First-principles data

Q: What does r²SCAN+U+rVV10 give for Co2Sb2O5 (space group P-1)?
A: The atomic volume is 15.3 Å³ per atom.

Q: What does DFT-r2SCAN give for GaNbWO$_6$ (space group Pbcn, No. 60)?
A: The magnetic moment per atom is 0.00 μB per atom.

Q: What does DFT-r2SCAN give for Ti2FeCoSi (space group C2/m) (remark: the magnetic order is undecided)?
A: The site magnetic moment (max.) is 2.21 μ_B, the μ$_{0M}$ is 0.21 T and the abs(P(E$_F$)) is 2 %.

Task: estimate the r²SCAN+rVV10 result for Bi$_2$Sb$_2$TeSe$_5$ (space group Pm, No. 6).
Answer: calculated E$_{gap}$ 0.38 eV

Q: What does DFT-r2SCAN give for Ti4Ta7Mn (space group P42/mmc)?
A: The K$_0$ is 146 GPa.

Q: What does PET-MAD, harmonic, on a structure that the potential relaxed and DFT didn't give for AgSiTe$_2$ (space group P-1, No. 2)?
A: The MLIP-predicted lowest ω$_{opt}$(Γ) (< 0 if imaginary) is 32 cm⁻¹, the ω$_{max}$(Γ) (MLIP, no LO-TO splitting) is 469 cm⁻¹, the lowest cell-doubling zone-boundary phonon frequency (MLIP, imaginary modes shown as negative) is 7 cm⁻¹, the imaginary soft-mode frequency from an ML potential (most negative value, 0 if none) is 0 cm⁻¹, the MLIP maximum phonon frequency is 469 cm⁻¹ and the mean phonon frequency ⟨ω⟩ (MLIP) is 147 cm⁻¹.

Task: estimate the r²SCAN+rVV10 result for KMgAlIrO$_6$ (space group P312, No. 149).
Answer: modulus of elasticity in shear 32 GPa and Young modulus 82 GPa

Task: estimate the DFT-PBEsol result for Ti$_4$O (space group Cmce, No. 64).
Answer: atomic volume 14.0 Å³ per atom

Task: estimate the r²SCAN+U+rVV10 result for MnGeTeO$_6$ (space group P321, No. 150).
Answer: calculated E$_{gap}$ 0.95 eV

Q: What does r²SCAN+rVV10 give for YC (space group C2/m, No. 12) (remark: the magnetic order is undecided)?
A: The site magnetic moment (max.) is 0.03 μ_B, the μ$_{0M}$ is 0.02 T and the abs(P(E$_F$)) is 25 %.

Task: estimate the DFT-r2SCAN result for Ti$_4$Fe$_3$Cu (space group Im-3m, No. 229) (no spin).
Answer: theoretical density 6.74 g cm⁻³, cohesion energy 4.70 eV atom⁻¹ and electronic density of states at the Fermi level N(E$_F$) 0.894 per eV per atom

Task: estimate the r²SCAN+U result for Cu$_3$VO$_5$ (space group P-1, No. 2).
Answer: atomic volume 10.5 Å³ per atom

Task: estimate the DFT-r2SCAN result for WFe$_2$ (space group P6$_3$/mmc, No. 194).
Answer: theoretical density 12.68 g cm⁻³, E$_{compound}$ − E$_{competing}$ phases 133 meV/atom, cohesion energy 5.63 eV atom⁻¹ and electronic density of states at the Fermi level N(E$_F$) 0.66 per eV per atom

Q: What does r²SCAN+rVV10 give for CaMg$_3$Te$_4$ (space group R-3m, No. 166)?
A: The weight loss as tellurium in the first decomposition step is 61.4 %.

Task: estimate the DFT-r2SCAN result for BaNi (space group P6$_3$/mmc, No. 194).
Answer: theoretical density 4.96 g cm⁻³, cohesion energy 3.33 eV atom⁻¹ and electronic density of states at the Fermi level N(E$_F$) 0.691 per eV per atom

Task: estimate the r²SCAN+rVV10 result for SbTe$_2$IO$_{12}$ (space group P-1, No. 2).
Answer: theoretical density 6.33 g cm⁻³, E$_{compound}$ − E$_{competing}$ phases 20 meV/atom and cohesion energy 3.60 eV atom⁻¹